crystal, symmetry, method, "absorption cross section per particle volume (C_abs/V) for a small sphere immersed in water, 400 to 700 nm [μm²/μm³]", "absorption cross section per particle volume (C_abs/V) for a small sphere immersed in water, 700 to 1350 nm [μm²/μm³]"
Y3Pt4Al7, C2/m, r²SCAN, 20, 4.6
tetragonal Fe1 Ir2 Mn1 Ta2 Zn2, No. 115, r²SCAN, 9.8, 4.9
LaAgAl5, P4/mmm, r²SCAN, 12, 4.7
Zr2CS MAX phase, No. 194, r²SCAN, 22, 5.7
orthorhombic Ba1 Cu2 Si2, No. 63, r²SCAN, 20, 6.8
Y6Cu5Al, Cmmm, r²SCAN, 24, 8.0
CaPd2Zn2, I4/mmm, r²SCAN, 27, 3.8
monoclinic C2 N1 Ti8, No. 12, r²SCAN, 15, 5.7
tetragonal B1 Ir1 Mg1 Ni2, No. 123, r²SCAN, 19, 3.8
orthorhombic Ag3 Au2 Mg1, No. 65, r²SCAN, 32, 1.1
orthorhombic La2 Pd5 Zn5, No. 47, r²SCAN, 24, 5.0
monoclinic Cu5 Si1, No. 8, r²SCAN, 18, 3.4